compound; symmetry; case; functional; remark; result
Li4CoGa2; R-3m, rhombohedral; -; DFT-r2SCAN; -; magnetization M 0.00 μ_B/atom
ThVO4Br; Cmcm; -; r²SCAN+rVV10; -; cell volume per atom 17.9 Å³ per atom
Mg3B4O; P-3m1, trigonal; -; DFT-r2SCAN; -; cell volume per atom 9.5 Å³ per atom
IrSn2; Fm-3m, cubic; -; r²SCAN+rVV10; -; bulk modulus B 135 GPa
Zr2RhPtCuSn2; R3m, rhombohedral; -; r²SCAN+rVV10; -; cell volume per atom 18.7 Å³ per atom
TbNiC2; Amm2, orthorhombic; (211)-oriented surface, non-spin-polarized; DFT-r2SCAN; -; surface energy 1.78 J/m²
CuAl2AsSe2; I-4m2, tetragonal; -; DFT-r2SCAN; -; "lattice thermal conductivity κa at room temperature from r2SCAN BTE calculations 10.04 W/(m·K); lattice thermal conductivity along the b axis at room temperature (BTE, r2SCAN) 10.04 W/(m·K); lattice thermal conductivity along the c axis at room temperature (BTE, r2SCAN) 4.79 W/(m·K); phonon mean free path at 50% cumulative lattice thermal conductivity at room temperature (BTE, r2SCAN) 92.8 nm; r2SCAN-BTE orientationally averaged lattice thermal conductivity at room temperature in the isotopically pure limit 8.41 W/(m·K); four-phonon scattering fraction for heat-carrying modes at room temperature from the Boltzmann transport equation with r2SCAN 15.9 %"
Ba2SrNi3O9; R-3c; -; r²SCAN+U+rVV10; -; magnetization M 0.00 μ_B/atom
Sc2WO6; P321, trigonal; -; DFT-HSE06; -; calculated bandgap energy 4.62 eV
LiBa2GaP2H2; P-4m2, tetragonal; (101)-oriented surface; DFT-r2SCAN; may be polar; surface energy 0.68 J/m²
Y5Cu2Bi; I4/mcm; -; DFT-r2SCAN; -; "density ρ 6.26 g/cm³; E_compound − E_competing phases 2 meV per atom; cohesive energy per atom 4.25 eV atom⁻¹; DOS at EF 0.95 per eV per atom"
Ba3Al2ThO8; Pc; -; DFT-r2SCAN; -; "density ρ 6.28 g/cm³; E_compound − E_competing phases 28 meV per atom; cohesive energy per atom 6.34 eV atom⁻¹"
AgMgF5; P-1, triclinic; -; DFT-r2SCAN; -; bulk modulus B 39 GPa
K2TaAsO6; Fm-3m, cubic; -; DFT-r2SCAN; -; magnetization M 0.00 μ_B/atom
Sc7Al; P-6m2, hexagonal; -; DFT-r2SCAN; -; "shear modulus G 28 GPa; elastic modulus (E) 72 GPa"
Pt4InBi2Te; P-6m2, hexagonal; -; DFT-r2SCAN; -; cell volume per atom 22.0 Å³ per atom
ScAlTeO6; P312, trigonal; temperature: 300; DFT-PBEsol; -; c-axis lattice thermal conductivity at room temperature (BTE, PBEsol) 9.96 W/(m·K)
Y4BiMgSe4; I4/m, tetragonal; -; r²SCAN+rVV10; -; "width of the spectral range with hyperbolic behavior 0.00 eV; C*ab 14; lightness L* 50; CIE a* 6; b* -13; lowest plasma energy Ep over electric-field directions 3.34 eV"
HgZnSnTe2Se2; P-421m, tetragonal; temperature: 300; Boltzmann equation in PET-MAD, on a structure that the potential relaxed and DFT didn't; -; "average lattice thermal conductivity at room temperature from the Boltzmann transport equation with a machine-learned potential 1.24 W/(m·K); lattice contribution to the thermal conductivity at room temperature, maximum over all directions (Boltzmann transport, machine-learnt potential) 1.32 W/(m·K); κL along the lowest-κ direction at room temperature (MLIP, BTE) 1.08 W/(m·K); highest-to-lowest directional ratio of lattice thermal conductivity κl at room temperature obtained by solving the BTE with a machine learning potential (MLP) 1.22; MLIP-BTE average κ_lat at room temperature with no isotope scattering 1.25 W/(m·K); average fractional linewidth Γ/ω at room temperature from the phonon BTE with an ML potential 2.31 %"
La3GaN4; Pmc21, orthorhombic; -; DFT-r2SCAN; -; cell volume per atom 17.2 Å³ per atom
RbLuF4; P21/m, monoclinic; -; DFT-r2SCAN; -; "shear modulus G 15 GPa; elastic modulus (E) 40 GPa"
LuHf3Be4Ge3Si; P-6m2, hexagonal; -; phonons alone in r²SCAN, at 300 K; -; r2SCAN electron mean free path at room temperature 13.6 nm
Cr3O4; I41/amd, tetragonal; -; r²SCAN+U; -; "shear modulus G 72 GPa; elastic modulus (E) 190 GPa"
Li2SrO; P4/nmm, tetragonal; (110)-oriented surface; DFT-r2SCAN; -; surface energy 0.51 J/m²